According to r²SCAN, the (010) surface of K2PbSeTe [P21/m] (9.0 Å film) has an ionisation energy of 3.93 eV.
At the HSE level, a (11-20)-oriented surface of trigonal CuH6IrK2 [P-3m1] (8.4 Å slab) shows an ionisation energy of 4.33 eV.
At the GGA-PBEsol level, the (11-20) surface of Mg2Pb2SnS5 [R-3m] (3.9 Å film) shows an ionisation energy of 5.24 eV.
At the GGA-PBEsol level, a (100)-oriented surface of tetragonal Be2N2Sr [I4/mcm] (11.2 Å slab) shows an ionisation energy of 4.86 eV.
According to r2SCAN+D3(BJ)-ATM, a (110)-oriented surface of vacancy-ordered double perovskite rubidium hexabromopalladate(IV) (3.6 Å slab) has an ionisation energy of 6.58 eV.
At the sX-LDA level, a (001)-oriented surface of monoclinic Br2Pb3S2 [C2/m] (7.6 Å slab) shows an ionisation energy of 6.07 eV.
According to GGA-PBEsol, a (110)-oriented surface of orthorhombic AlAsGaSb [Pmc21] (14.4 Å slab) has an ionisation energy of 4.86 eV.
At the r2SCAN+rVV10 level, a two-dimensional (2D) nanosheet of monoclinic I2N2S [P21/c] (1-layer slab) shows an ionisation energy of 5.72 eV.
At the GGA-PBEsol level, a (001)-oriented surface of perovskite scandium chromite (7.5 Å slab) (remark: not the ground state) shows an ionisation energy of 4.34 eV.
According to LDA, a two-dimensional (2D) nanosheet of monoclinic MoSSe3W [P21/m] (1-layer slab) (remark: doubtful) has an ionisation energy of 5.58 eV.
According to WC, a (010)-oriented surface of monoclinic calcium dioxide [C2/c] (8.9 Å slab) has an ionisation energy of 3.25 eV.
At the r²SCAN level, the (010) surface of TaO2 [P21/c] (4.8 Å film) shows an ionisation energy of 4.86 eV.
At the r2SCAN+rVV10 level, the (0001) surface of CsMo3S3 [P63/m] (8.8 Å film) shows an ionisation energy of 4.16 eV.
According to GGA-PBEsol, the (100) surface of CaPtH4 [Immm] (9.6 Å film) has an ionisation energy of 4.98 eV.
At the r²SCAN level, a (100)-oriented surface of tetragonal F4Tl2Zn [I4/mmm] (6.2 Å slab) shows an ionisation energy of 6.17 eV.
According to HSE, the (100) surface of Ag2B2SSe3 [C2] (13.5 Å film) has an ionisation energy of 6.26 eV.
According to rev-vdW-DF2, a sheet of GeSb2Te4 [Pbam] (1 layer) has an ionisation energy of 4.42 eV.
According to r2SCAN+rVV10, a (100)-oriented surface of tetragonal Al2GaInP4 [I-42m] (13.9 Å slab) has an ionisation energy of 5.62 eV.
At the HISS level, a (010)-oriented surface of monoclinic BiNSr2Zn [P21/m] (4.2 Å slab) shows an ionisation energy of 2.80 eV.
At the TASK level, a (11-20)-oriented surface of hexagonal Ba2BiLi2Sb [P-6m2] (7.4 Å slab) shows an ionisation energy of 3.16 eV.
According to HSE, a thin film exposing the (110) face of Bi3S6Sb (~8 Å thick, indexed on the ordered crystal's axes, outermost S replaced by O) has an ionisation energy of 5.34 eV.
At the rVV10 level, a two-dimensional (2D) nanosheet of monoclinic HfPt3S8 [C2/m] (1-layer slab) shows an ionisation energy of 6.38 eV.
At the r2SCAN+D3(BJ)-ATM level, a two-dimensional (2D) nanosheet of monoclinic Ca2CdI6 [C2/m] (thickness of 2 layers) shows an ionisation energy of 6.90 eV.
According to r²SCAN, a (010)-oriented surface of monoclinic Cd2P4Sr3 [C2/m] (6.4 Å slab) (remark: doubtful: the cells may differ in a second way, such as a distortion that only some of them made, so their differences needn't come from the stated change) has an ionisation energy of 3.29 eV.
At the HISS level, the (001) surface of NaScGe2O6 [C2/c] (10.7 Å film) shows an ionisation energy of 7.56 eV.
At the LDA level, the (100) surface of Hg3ZnSe4 [I-42m] (9.0 Å film) shows an ionisation energy of 5.82 eV.
At the HSE06+D3(BJ) level, a two-dimensional (2D) nanosheet of tetragonal INU [P4/nmm] (1-layer slab) shows an ionisation energy of 4.80 eV.
According to sX-LDA, the (100) surface of Na2CdSnS4 [I-4] (6.4 Å film) has an ionisation energy of 6.64 eV.
According to r²SCAN, P substituting for As (site 2 of 2) in a sheet of As2S2Se (1 in 8) (remark: doubtful) has an ionisation energy of 5.82 eV.
According to HSE, a (11-20)-oriented surface of rhombohedral Cd3Mg2STe4 [R3m] (4.5 Å slab) has an ionisation energy of 6.19 eV.
Measurements on MoTe2 (P63/mmc) find an ionisation energy of 4.9 eV ((0001) face, photoemission). At the MS1 level, a two-dimensional (2D) nanosheet of hexagonal molybdenum(IV) telluride [P63mc] (1-layer slab) shows an ionisation energy of 4.97 eV.
According to OFR2, a (110)-oriented surface of monoclinic Ca2Ge3O8 [C2/m] (10.3 Å slab) has an ionisation energy of 6.45 eV.